GGA-PBEsol gives the band of the Ga-O stretch of OH bonded to Ga (mixed with the Al-C stretch of CH3 bonded to Al; the higher in wavenumber of 2 such; 2 modes per cell) at the reacting site after the step O-H* + O-AlMe2* → (O)2AlMe* + CH4 (earlier: AlMe3 monomer binds at O-H and loses Me as CH4) on a-InGaZnO4 with 6.9 surface OH sites per nm² (A_cell = 1.2 nm²) (remark: not checked against measurements; one small patch, and a learned potential made the glass; another conformer than in r2SCAN+rVV10; the product may have lower forms) an I_IR per cell (E ⊥ surface) of 26 km/mol.

LDA gives polar orthorhombic (Pca21) HfO2 with Sr on 6.25% of the cation sites and Nb on 12.5% of the cation sites (cell relaxed to zero stress, single Hf26Nb4Sr2O64 SQS, all units switched together via the tetragonal structure) (remark: the same calculation in r2SCAN+rVV10 missed its lab check; the tetragonal structure is distorted; real films switch at far lower fields) an intrinsic switching field from the maximum slope of the energy path, forward of 12.4 MV/cm and a backward-switching intrinsic E_c, from the steepest gradient of the energy–polarization path of 14.1 MV/cm.

r2SCAN+rVV10 on r2SCAN geometries predicts that one impact of a neutral 25 eV Xe atom on uncovered Mo(110) substrate (normal incidence, aimed 0.1 Å from the topmost Mo atom, impact parameters 0.10 Å to top-layer Mo and 1.47 Å to Mo lying 2.1 Å below the top, slab temperature 0 K, at maximum force on the projectile) (remark: not checked against measurements; one trajectory, not a mean) has a PE vs. resting slab + distant projectile of 11.71 eV.

r2SCAN+rVV10 gives the etch step *Pd + *Br → PdBr(g) (the Pd is an adatom, and takes Br from the terrace) on Pd(111) bearing 1.0 terrace Br per nm² (A = 1.05 nm² per surface cell) (remark: r2SCAN+rVV10's magnetism here may be an artefact) an atomic charge of the reacting Br atom at the transition state from Bader analysis of -0.31 e.

LAK on r2SCAN geometries predicts that 4H-SiC (P63mc) with Zn on 2.78% of the C sites (1.3×10²¹ cm⁻³) (periodic array of neutral dopants, site beside 4 Si (hexagonal), at the undoped r2SCAN lattice, site symmetry 3m, no spin-orbit coupling) (remark: not checked against measurements; another form is close in energy, and other methods may prefer it) has a calculated mean energy of the 2nd-lowest spin-majority impurity band within the band gap above the VB edge of 1.44 eV, a calculated second-lowest majority-spin gap impurity band minimum relative to the VBM of 1.17 eV, a calculated maximum energy of the second-lowest majority-spin in-gap impurity band above the VBM of 1.81 eV, an occupancy of the second-lowest majority-spin band of impurity states in the forbidden gap of 99 %, a fraction of the second-lowest majority-spin impurity band in the gap localized on Zn of 29 % and a share of the second-lowest majority-spin intragap impurity band carried by the host atoms adjacent to the Zn dopant of 28 %.

HSE gives an As vacancy close to the interface between Al2O3 and the As-terminated GaAs(001) surface (3.6 Å into the GaAs from interface 1, the upper As-terminated (001) face of GaAs against Al2O3, at a site bonded to 4 Ga) (remark: one site in one model; a metastable level; the defect moves or rebonds away from this site; not converged with the cell's size; this method missed its lab check; includes rebonding) a vertical trap level above E_V of GaAs, charge state -3 → -2 of 0.62 eV, a lattice relaxation energy following the vertical -3 → -2 transition of 0.34 eV and a mass-weighted atomic displacement on charge capture or emission, ΔQ (-2/-3) of 8.7 amu^½ Å.

DD-r2SCAN predicts that La(Ca) in CaF2 [Fm-3m] (spin magnetic moments of 0 and 1 μB in charge states +1 and 0, respectively) (remark: such values missed their lab check) has a reorganization energy in charge state +1, from the optimized geometry of charge state 0 of 1.72 eV, a mean number of phonons emitted (Huang–Rhys factor) on relaxing in charge state +1 from the charge 0 geometry of 42, an effective vibrational energy ħΩ of the charge +1 state along the +1/0 configuration coordinate of 36 meV, a reorganization energy in charge state 0, from the optimized geometry of charge state +1 of 1.55 eV, a mean number of phonons emitted (Huang–Rhys factor) on relaxing in charge state 0 from the charge +1 geometry of 37 and an effective vibrational energy ħΩ of the charge 0 state along the +1/0 configuration coordinate of 36 meV.

r2SCAN+rVV10 gives a shorted capacitor of tetragonal (P4mm) BaTiO3 (001) on SrO-ended SrRuO3(001) and under TiN(001) (17 cation planes thick, ending in TiO2, cubic perovskite SrRuO3 and rock-salt TiN strained to fit the film, abrupt single-domain model, polarized away from the top interface, reached by spontaneous reversal from the opposite polarity) (remark: not checked against measurements) an average out-of-plane polar off-centering of cations relative to anions in the bulk of 0.14 angstrom.